{"formula": "a-InGaZnO (In:Ga:Zn = 1:4:1)", "case": "Ga atom (bonded to 4 O at 1.82 to 1.86 Å), quenched structure 1, no defects", "xc": "r2SCAN with semicore states", "remark": "such values missed their lab check; a learned potential made the glass", "quadrupole coupling C_Q of ⁷¹Ga [MHz]": 10.1}
{"formula": "amorphous In-Ga oxide (In:Ga = 1:5)", "case": "Ga atom (bonded to 4 O; 3.41 Å from the defect) at an O vacancy (charge 0; the missing O was bonded to 3 Ga; nearest metals Ga at 1.5 Å, Ga at 1.6 Å, Ga at 2.3 Å, In at 3.1 Å and Ga at 3.4 Å)", "xc": "LAK on r2SCAN geometries", "remark": "such values missed their lab check; a learned potential made the glass", "quadrupole coupling C_Q of ⁷¹Ga [MHz]": 13.1}
{"formula": "amorphous gallium zinc oxide with an atomic Ga:Zn ratio of 2:1", "case": "Ga atom (bonded to 4 O; 3.68 Å from the defect) at interstitial H (charge -1; as a hydroxyl; nearest metals Zn at 2.6 Å, Zn at 2.6 Å, Zn at 2.6 Å, Zn at 2.7 Å and Zn at 2.7 Å)", "xc": "HSE06 on r2SCAN geometries", "remark": "such values missed their lab check; a learned potential made the glass; metals trap two of the electrons, and in HSE06 such forms are almost never as stable as charge +1; includes a lasting rearrangement of the glass", "quadrupole coupling C_Q of ⁷¹Ga [MHz]": 12.8}
{"formula": "a-InGaZnO (In:Ga:Zn = 10:1:1)", "case": "Ga atom (bonded to 4 O; 2.92 Å from the defect) at interstitial H (charge -1; as H on metal; nearest metals In at 1.8 Å, In at 2.1 Å, Ga at 2.9 Å, In at 3.6 Å and In at 3.7 Å)", "xc": "LAK on r2SCAN geometries", "remark": "such values missed their lab check; a learned potential made the glass; usually not the lowest form at this charge", "quadrupole coupling C_Q of ⁷¹Ga [MHz]": 21.7}
{"formula": "amorphous gallium zinc oxide with an atomic Ga:Zn ratio of 1:2", "case": "Ga atom (bonded to 4 O at 1.81 to 1.92 Å) (the lower in coupling of 2 such), quenched structure 1, no defects", "xc": "r2SCAN with semicore states", "remark": "such values missed their lab check; a learned potential made the glass; the sign means little, as η is near 1", "quadrupole coupling C_Q of ⁷¹Ga [MHz]": -27.7}
{"formula": "amorphous InGaZnO4 (cooled at 270 K/ps)", "case": "Ga atom (bonded to 4 O; 3.17 Å from the defect) at interstitial H (charge -1; as H on metal; nearest metals Zn at 1.6 Å, In at 1.8 Å, Zn at 3.0 Å, Ga at 3.2 Å and In at 3.3 Å)", "xc": "LAK on r2SCAN geometries", "remark": "such values missed their lab check; a learned potential made the glass; usually not the lowest form at this charge; includes a lasting rearrangement of the glass", "quadrupole coupling C_Q of ⁷¹Ga [MHz]": -21.1}
{"formula": "a-InGaZnO (In:Ga:Zn = 5:1:6)", "case": "Ga atom (bonded to 4 O at 1.82 to 1.89 Å), quenched structure 1, no defects", "xc": "r2SCAN with semicore states", "remark": "such values missed their lab check; a learned potential made the glass", "quadrupole coupling C_Q of ⁷¹Ga [MHz]": -21.9}
{"formula": "a-InGaZnO (In:Ga:Zn = 2:2:1)", "case": "Ga atom (bonded to 4 O; 2.85 Å from the defect) at interstitial H (charge +1; as a hydroxyl; nearest metals Ga at 2.3 Å, Zn at 2.6 Å, Ga at 2.9 Å, In at 3.1 Å and Ga at 3.2 Å)", "xc": "HSE06 on r2SCAN geometries", "remark": "such values missed their lab check; a learned potential made the glass; includes a lasting rearrangement of the glass", "quadrupole coupling C_Q of ⁷¹Ga [MHz]": -19.6}
{"formula": "amorphous In-Ga-Zn oxide (In:Ga:Zn = 2:1:1)", "case": "Ga atom (bonded to 4 O; 3.41 Å from the defect) at an O vacancy (charge 0; the missing O was bonded to 2 In and 2 Zn; nearest metals Zn at 1.6 Å, Zn at 1.9 Å, In at 2.1 Å, In at 2.5 Å and Ga at 3.4 Å)", "xc": "r2SCAN meta-GGA", "remark": "such values missed their lab check; a learned potential made the glass", "quadrupole coupling C_Q of ⁷¹Ga [MHz]": -16.0, "field-gradient asymmetry η": 0.86}
{"formula": "amorphous In-Ga-Zn oxide (In:Ga:Zn = 2:1:2)", "case": "Ga atom (bonded to 4 O; 3.69 Å from the defect) at an O vacancy holding one H (charge -1; as H on metal; the missing O was bonded to 1 In, 1 Ga and 2 Zn; nearest metals Ga at 1.5 Å, In at 1.9 Å, Zn at 2.2 Å, In at 3.0 Å and In at 3.6 Å)", "xc": "HSE06 on r2SCAN geometries", "remark": "such values missed their lab check; a learned potential made the glass; metals trap two of the electrons, and in HSE06 such forms are almost never as stable as charge +1", "quadrupole coupling C_Q of ⁷¹Ga [MHz]": 12.8}
{"formula": "amorphous gallium zinc oxide with an atomic Ga:Zn ratio of 5:1", "case": "Ga atom (bonded to 4 O at 1.84 to 1.87 Å) (the lower in coupling of 2 such), quenched structure 2, no defects", "xc": "r2SCAN with semicore states", "remark": "such values missed their lab check; a learned potential made the glass; the sign means little, as η is near 1", "quadrupole coupling C_Q of ⁷¹Ga [MHz]": -12.5}
{"formula": "amorphous In-Ga oxide (In:Ga = 3:1)", "case": "Ga atom (bonded to 4 O; 2.80 Å from the defect) at interstitial H (charge -1; as a hydroxyl; nearest metals Ga at 2.4 Å, Ga at 2.5 Å, In at 2.7 Å, Ga at 2.8 Å and In at 3.0 Å)", "xc": "LAK on r2SCAN geometries", "remark": "such values missed their lab check; a learned potential made the glass; it may ionize in a larger cell; metals trap two of the electrons, and in HSE06 such forms are almost never as stable as charge +1; includes a lasting rearrangement of the glass", "quadrupole coupling C_Q of ⁷¹Ga [MHz]": 19.9}
{"formula": "amorphous Ga2O3 (a-Ga2O3)", "case": "Ga atom (bonded to 5 O; to 4 O without the defect; 2.42 Å from the defect) at interstitial H (charge -1; as a hydroxyl; nearest metals Ga at 2.4 Å, Ga at 2.4 Å, Ga at 2.5 Å, Ga at 2.8 Å and Ga at 3.2 Å)", "xc": "r2SCAN meta-GGA", "remark": "such values missed their lab check; a learned potential made the glass; metals trap two of the electrons, and in HSE06 such forms are almost never as stable as charge +1; includes a lasting rearrangement of the glass", "quadrupole coupling C_Q of ⁷¹Ga [MHz]": 22.6, "field-gradient asymmetry η": 0.21}
{"formula": "a-InGaZnO (In:Ga:Zn = 3:2:1)", "case": "Ga atom (bonded to 4 O; 3.93 Å from the defect) at an O vacancy holding one H (charge -1; as H on metal; the missing O was bonded to 2 In and 2 Ga; nearest metals Ga at 2.0 Å, In at 2.1 Å, In at 2.2 Å, Ga at 2.2 Å and In at 3.5 Å)", "xc": "HSE06 on r2SCAN geometries", "remark": "such values missed their lab check; a learned potential made the glass; metals trap two of the electrons, and in HSE06 such forms are almost never as stable as charge +1", "quadrupole coupling C_Q of ⁷¹Ga [MHz]": 11.3}
{"formula": "a-InGaZnO (In:Ga:Zn = 1:2:1)", "case": "Ga atom (bonded to 4 O; 3.51 Å from the defect) at an O vacancy (charge 0; the missing O was bonded to 1 In, 1 Ga and 1 Zn; nearest metals Ga at 1.6 Å, Zn at 1.8 Å, In at 2.0 Å, Zn at 3.4 Å and Ga at 3.5 Å)", "xc": "r2SCAN meta-GGA", "remark": "such values missed their lab check; a learned potential made the glass", "quadrupole coupling C_Q of ⁷¹Ga [MHz]": 7.2, "field-gradient asymmetry η": 0.32}
{"formula": "a-InGaZnO (In:Ga:Zn = 1:1:2)", "case": "Ga atom (bonded to 5 O at 1.83 to 2.25 Å), quenched structure 3, no defects", "xc": "r2SCAN meta-GGA", "remark": "such values missed their lab check; a learned potential made the glass", "quadrupole coupling C_Q of ⁷¹Ga [MHz]": 26.4, "field-gradient asymmetry η": 0.05}